{"compound": "(0001)-oriented As₂S₉ surface", "space_group": "No. 155", "method": "r²SCAN+rVV10", "surface formation energy [J m⁻²]": 0.03}
{"compound": "Ac3Mg3Ni2Zn", "space_group": "P-62m", "system": "(21-30) surface, no spin", "method": "PBEsol", "surface formation energy [J m⁻²]": 0.92}